{"formula": "AsH₃/C54-TiSi₂(001), clean surface", "case": "coverage 0.64 per nm², reacted: split into AsH2 (on Si and Ti) and H (on Si and Ti), 1 As-H bond opened", "xc": "rev-vdW-DF2", "remark": "not checked against measurements; the thin slab distorts; the surface is metastable, as it has a lower form; other products may be lower", "reactive adsorption energy relative to the gas-phase molecule (negative = exothermic) [eV]": -1.29}
{"formula": "SiHCl₃ on clean Ge(100)-p(2×2) with buckled dimers", "case": "coverage 0.78 per nm², reacted: split into SiHCl2 (on Ge) and Cl (on Ge), 1 Si-Cl bond opened", "xc": "RPBE-D3//r2SCAN+rVV10", "remark": "the same calculation in r2SCAN+rVV10 missed its lab check; other products may be lower", "reactive adsorption energy relative to the gas-phase molecule (negative = exothermic) [eV]": -1.35}